[r2SCAN] Nb at the coincidence interface of Rh(111) with Ti-terminated TiN(111), most stable site, one solute atom per 1.00 nm², matched at 16:13 surface cells, rotated by 13.9°, TiN strained by -0.4% and -0.4% (remark: an idealized interface, with no sites tried inside the TiN): nearest Rh neighbour distance from the Nb solute = 2.66 Å, atoms-in-molecules (AIM) charge of the Nb solute atom = 1.49 e, Hirshfeld-partitioned magnetic moment of solute Nb = 0.00 μB, Voronoi volume VV of solute Nb = 14.0 Å^3